DFT results

We ran HSE06 on r2SCAN geometries on an O atom (bonded to 2 In and 1 Ga; 3.13 Å from the defect) at an O vacancy (charge +2; the missing O was bonded to 1 In, 1 Ga and 1 Zn; nearest metals Zn at 2.2 Å, Ga at 2.5 Å, In at 2.7 Å, Ga at 3.2 Å and In at 3.4 Å) in a-InGaZnO₄ obtained at a quenching rate of 3 K ps⁻¹ (remark: such values missed their lab check; a learned potential made the glass) and found that its quadrupole coupling C_Q of ¹⁷O is 5.43 MHz.